PtSnCa₂O₆ (space group C2/m) / r²SCAN+rVV10 (remark: doubtful: it includes the strain energy of another functional's geometry) / excess enthalpy over a mechanical mixture of Cmcm CaPtO₃ and Cmcm CaSnO₃: 10.61 meV/atom